crystal  symmetry  case  method  remark  result  measured
SrTa2O6  C2/m  -  DFT-r2SCAN  -  minimum Ta–neighbor distance d_min 1.824 angstrom  -
WCu5  P-62m, no. 189  -  DFT-PBEsol  -  lowest zone-center optical phonon frequency (negative if imaginary) 103.7 1/cm; phonon contribution to the basal-plane electrical resistivity at 300 K 21.98 μΩ-cm; c-axis electron-phonon resistivity at 300 K 29.18 μΩ-cm; electron-phonon coupling constant λ 0.178; mean free path of electrons at 300 K 9.145 nm  -
K3F2Br  Immm, no. 71  -  r2SCAN+rVV10  -  volume 24.6 A^3/atom  -
RbLi2Sb  Amm2, no. 38  -  DFT-PBEsol  -  theoretical density 3.020 g cm⁻³; ⟨d_NN⟩ 2.831 angstrom; lattice parameter along the a axis 6.240 angstrom; lattice constant b 4.745 angstrom; lattice constant c 8.212 angstrom; average distance from the Rb site to its 2 nearest neighbors 3.120 angstrom  -
ordered Si1.5Ge1.5N4  R-3m, no. 166  -  DFT-PBEsol  without LO-TO splitting  highest-frequency Γ mode without LO–TO splitting 880 1/cm  -
InSbSeTe2  C2/m  -  HSE06+D3(BJ)  -  ΔE_f -0.33 eV/atom  -
ordered In0.25Ga0.25Al0.5N  I-4, no. 82  ε_biax = +3% in the (001) plane  CHGNet 0.3.0 (machine-learned potential)  -  lowest zone-center optical phonon frequency (negative if imaginary) 143.8 1/cm  -
NaSbSe2  R-3m, no. 166  -  DFT-HSE06  -  calculated band gap 1.14 eV  NaSbSe2 (Fm-3m): band gap 1.3 eV (298 K, approximate)
RbLiZnF6  P312, no. 149  -  PET-MAD-S 1.6 (machine-learned potential)  -  lowest zone-center optical phonon frequency (negative if imaginary) 69.51 1/cm  -
ScPtAl  P-62m, no. 189  -  DFT-PBEsol  -  ΔE_f -1.12 eV/atom  -
Ni2AuPb  P4/mmm, no. 123  -  OFR2  -  N(E) within ~0.2 eV of E_F 0.518 states/eV per atom; avg. Fermi velocity v_F 4.189 10⁵ m/s  -
Mg3Sc2Ru  P4/mmm  -  PET-OMat-S (machine-learned potential)  -  polycrystalline shear modulus in the Voigt-Reuss-Hill approximation 33.68 GPa; Young's modulus E in the Hill approximation 83.99 GPa; elastic stiffness c11 131.2 GPa; elastic stiffness c12 19.55 GPa; elastic stiffness c13 39.24 GPa; elastic stiffness c33 61.05 GPa  -